Computed values

When Cu grown on Cu(111) by thermal [Cu(Me-amd)]2/NH3 ALD (doses: 10 Pa for 2 s then 100 Pa for 10 s, with 5 s purges, Me-amd: N,N'-dimethylacetamidinate) is calculated with a mean-field microkinetic model on r²SCAN+rVV10//rev-vdW-DF2 (worse than guessing on published processes) (remark: this model missed its lab check; the precursor already loosens a ligand as it lands; the model has no sink for the precursor's carbon, so any that stays limits growth; unlimited, CVD-like growth from an endless supply of gas, with solid C favoured), the net Cu GPC at 400 °C is 240000 atoms/nm².
When thermal ALD of CuAl2 on Al-terminated θ-CuAl2(001) from [Cu(Me-amd)]2, then Al(N(CH3)2)3, then H2 (doses: 10 Pa for 2 s then 100 Pa for 10 s then 100 Pa for 10 s, with 5 s purges, Me-amd: N,N'-dimethylacetamidinate) is calculated with a mean-field microkinetic model on RPBE//rev-vdW-DF2 (worse than guessing on published processes) (remark: this model missed its lab check; growth from the precursor alone may be false; the precursor already loosens a ligand as it lands; the model has no sink for the precursor's carbon, so any that stays limits growth; saturation is unsure, as dense layers rebuild the surface; self-limited growth, off the film's composition, with solid C favoured), the net Cu GPC at 300 °C is 15 atoms/nm².